Computed values

Within LDA, ordered SnS₁.₅Se₀.₅ (space group Cm) is found to have a calculated direct band gap of 1.108 eV. An ultrathin sheet of BiSb₂GaTe₆ (space group Cm) (1 layer) was studied in HSE06+D3, where its calculated direct band gap equals 0.903 eV. Within HSEsol, an ultrathin sheet of Sb₃AsS₆ (space group P2₁/m) (1 layer) is found to have a calculated direct band gap of 1.537 eV. Within revTPSS, a (110)-oriented surface of pyrite-type magnesium ditelluride (5.0 Å film) is found to have a calculated direct band gap of 1.351 eV. Within GW (G0W0 from r2SCAN), TlCs₂Cl₅ (space group I4mm) is found to have a calculated direct band gap of 5.065 eV. Within HSE06, a (100)-oriented surface of AgKSe (space group P4/nmm) (8.9 Å film) is found to have a calculated direct band gap of 1.485 eV. A (001)-oriented surface of BaTiO₃ (barium titanate) (space group P2₁/m) (18.9 Å film) was studied in vdW-DF2, where its calculated direct band gap equals 3.596 eV. In the lab, bulk BaTiO3 (P4mm) shows a smallest direct gap of 3.05 eV (298 K, optical absorption). Within r2SCAN+D3(BJ), a sheet of CdZn2Se3 (space group P21/m) (1 layer) is found to have a calculated direct band gap of 2.574 eV. Within HSE06, a (110)-oriented surface of GeSi₂ (space group I4₁/amd) (6.9 Å film, hydrogen-capped) is found to have a calculated direct band gap of 2.350 eV. Within HSEsol, a (101)-oriented surface of Zn₂GeTe₄ (space group I4̄2m) (10.6 Å film) is found to have a calculated direct band gap of 1.808 eV. Within HSE06, a (001)-oriented surface of AlAuS₂ (space group C2/c) (5.8 Å film) is found to have a calculated direct band gap of 3.021 eV. A (110)-oriented surface of AgScBaS₂Se (space group Cmcm) (3.8 Å film) was studied in HSE06, where its calculated direct band gap equals 1.979 eV.